Computed values

According to HSE06, SnSi2Ge2 (space group Cm) (at 1 GPa) has a calculated E_g^dir of 1.045 eV.
At the r2SCANh level, LaMoN3 (lanthanum molybdenum nitride) (space group #26) shows a calculated E_g^dir of 2.423 eV.
At the LDA level, NaAg2Cl3 (sodium silver chloride) (space group #71) shows a calculated E_g^dir of 1.882 eV.
According to PBE0+SOC, CsCuSe (cesium copper selenide) (space group #63) (+2.4% uniaxial strain along [100], other dimensions held) has a calculated E_g^dir of 3.366 eV, a strain-induced change in total energy of 1.292 meV per atom and a uniaxial stress (tension positive) of 0.450 GPa.
At the HSE06 level, monoclinic AlNbO4 (space group #12) (-2% biaxial strain in the (001) plane) shows a calculated E_g^dir of 5.386 eV.
At the TM level, CuGa5Te8 (copper gallium telluride) (space group #111) shows a calculated E_g^dir of 0.529 eV.
According to rev-vdW-DF2, CaYLiS3 (calcium yttrium lithium sulfide) (space group #12) has a calculated E_g^dir of 1.766 eV.
At the LDA level, S2Si (space group #58) shows a calculated E_g^dir of 0.826 eV.
At the LDA level, K2HSeI (space group P21/m) shows a calculated E_g^dir of 2.770 eV.
Measurements on unstrained MgO (magnesia, Fm-3m) find a band gap of 7.8 eV. According to r²SCAN, MgO (magnesium oxide) (+1% uniaxial strain along [111]) has a calculated E_g^dir of 5.623 eV.
At the r2SCANh+SOC level, S3SeTeZn5 (space group #160) shows a calculated E_g^dir of 1.014 eV.
When unstrained CdS (wurtzite, P63mc) is measured, the band gap is 2.42 eV (at Γ). At the HLE17 level, wurtzite CdS (space group #186) (+1% uniaxial strain along [0001]) shows a calculated E_g^dir of 2.208 eV.
According to GLLB-SC, AlAsGaSb (space group #25) (at 3 GPa) has a calculated E_g^dir of 0.798 eV.
Experimentally, In0.8Ga0.2As (alloy, F-43m) has a band gap of 0.51 eV (film, 300 K, direct; epitaxial single crystal on (100) GaAs, n = 1e17-1e18 cm-3, electroreflectance). At the HSE06 level, ordered In0.8Ga0.2As (space group #82) shows a calculated E_g^dir of 0.525 eV.
According to DD-r2SCANH, BePb3S4 (beryllium lead sulfide) (space group #12) has a calculated E_g^dir of 2.356 eV.
At the PBE0 level, thortveitite (O7Sc2Si2) shows a calculated E_g^dir of 7.369 eV.
At the HSE06 level, AlB4N5 (space group #82) shows a calculated E_g^dir of 6.152 eV.
In experiments on Ga2O3 (R-3c), the smallest direct gap is 5.3 eV (α (corundum)). According to GLLB-SC, α-Ga2O3 has a calculated E_g^dir of 5.105 eV.
According to r²SCAN, HfN2OZr (space group #107) (at 6 GPa) has a calculated E_g^dir of 2.564 eV.
At the HSE06 level, K3Br2Cl (space group Cmcm) shows a calculated E_g^dir of 5.722 eV.
Experimentally, unstrained CSi (3C, F-43m) has a smallest direct gap of 6.0 eV (298 K). At the HSE06 level, 3C-CSi (space group #216) (+1.5% biaxial strain in the (111) plane) shows a calculated E_g^dir of 5.570 eV.
According to HSE06, AsCaCdSbSr (space group #36) (-2% uniaxial strain along [100]) has a calculated E_g^dir of 1.114 eV, a strain-induced change in total energy of 2.951 meV per atom and a uniaxial stress (tension positive) of -1.595 GPa.
At the r²SCAN level, AsGeK (space group #156) shows a calculated E_g^dir of 0.548 eV.
At the optB88-vdW level, SnP (tin phosphide) (space group #12) (remark: doubtful: the gap is so narrow that the bands may be crossed or inverted) shows a calculated E_g^dir of 0.172 eV.
At the MS2 level, Zr2PtNiGe2 (zirconium platinum nickel germanide) (space group #115) (on the lattice of Ti2PtNiGe2) shows a calculated E_g^dir of 0.820 eV.
According to HSE06, Sn2Si3 (space group R-3m) has a calculated E_g^dir of 0.414 eV.
According to HSE12+SOC, ordered Ga0.4In0.6N (space group #160) has a calculated E_g^dir of 1.366 eV.
According to sX-LDA, MgZn2N2 (magnesium zinc nitride) (space group #164) has a calculated E_g^dir of 1.236 eV.
At the evGW@r2SCAN level, Hf3GeO8 (space group Pmmm) shows a calculated E_g^dir of 4.079 eV.
At the HSE06 level, BeHgMgSe3 (beryllium mercury magnesium selenide) (space group #44) shows a calculated E_g^dir of 1.905 eV.
At the r2SCANh level, Ba3SSe2 (space group #15) (on the lattice of Pb3SSe2) shows a calculated E_g^dir of 2.353 eV.
According to GW (G0W0 from r2SCAN), Al2BGa3P6 (space group #156) (on the lattice of Ga3Al2BAs6) has a calculated E_g^dir of 1.312 eV.